First-principles data

Ru(0001) with 1 ML of H in fcc sites, surface Ru atom (bonded to 3 H and 9 Ru, and to C of the adsorbate; 0.2 Å above the adsorbate-free surface's top heavy atom) beside intact adsorbed CH3, coverage 0.99 per nm² by r2SCAN+rVV10 (remark: at best metastable, as a reacted form is lower) → shortest Ru-H bond distance 1.80 Å, distance from Ru to its farthest bonded H neighbor 1.81 Å, minimum bond distance r_min(Ru–Ru) 2.73 Å, longest Ru–Ru bond length 2.79 Å, Ru(surface)-C(adsorbate) bond distance 2.21 Å